Simulation summary

Compound & Space group & Functional & Calculated band gap [eV] \\
\hline
RbLiU2Se5 & I4/mcm & HSE06 & 1.08 \\
Na3Ce3InS8 & R-3m & r2SCAN+rVV10 & 0.00 \\
AlSb2Te2BrCl4 & C2/c & HSE06 & 1.16 \\
ordered Ba1.5Ca0.5LaCu3O7 & No. 35 & HSE06 & 0.00 \\
C18H28CoF6O6 & No. 2 & r2SCAN+rVV10 & 1.70 \\
YBiO2S & No. 11 & r2SCAN & 2.50 \\
C11H8Cl2N2OS & No. 2 & r2SCAN+rVV10 & 3.67 \\
RbAgUS3 & Cmcm & HSE06 & 2.38 \\
Y6Bi2Sb3Te & No. 12 & r2SCAN+rVV10 & 0.00 \\
CdGa2Po4 & No. 82 & HSE06 & 0.73 \\
CsRbAuF6 & Cm & HSE06 & 2.62 \\
Fr2KRuF6 & No. 225 & HSE06 & 2.66 \\